Simulation summary

According to r2SCAN + SOC, conduction electrons in palladium tin selenide PdSnSe$_3$ (No. 12) (remark: The undoped crystal's own electrons and holes change the coefficient by 10 μV/K or more up to 10¹⁸ per cm³ at 900 K, and the second set's often at heavier doping and lower temperature too. Those values hang on the gap, and on giving electrons and holes the same relaxation time. r2SCAN usually makes a gap too narrow. HSE06 gives these bands a gap of 1.42 eV) has a Seebeck coefficient at 300 K (doping 1e+18 per cm³) of -437 μV/K, a Seebeck coefficient at 300 K (doping 1e+19 per cm³) of -245 μV/K, a Seebeck coefficient at 300 K (doping 1e+20 per cm³) of -90 μV/K and a Seebeck coefficient at 300 K (doping 1e+21 per cm³) of -40 μV/K.
At the HSE06 + SOC level, holes in barium palladium oxide Ba$_4$PdO$_6$ (No. 167) shows a Seebeck coefficient at 900 K (doping 1e+18 per cm³) of 703 μV/K, a Seebeck coefficient at 900 K (doping 1e+19 per cm³) of 505 μV/K, a Seebeck coefficient at 900 K (doping 1e+20 per cm³) of 311 μV/K and a Seebeck coefficient at 900 K (doping 1e+21 per cm³) of 144 μV/K.
According to r²SCAN, SrGa2S4 (Fddd) (at 300 K) has a lattice thermal conductivity (a) of 4.0 W/(m K), a lattice thermal conductivity (b) of 3.3 W/(m K) and a lattice thermal conductivity (c) of 2.1 W/(m K).
At the r2SCAN+rVV10 level, the thallium holmium sulfide TlHoS$_2$ (No. 166) (at T = 300 K) shows a frequency below which heat is carried (50%) of 63 cm-1 and a frequency below which heat is carried (90%) of 129 cm-1.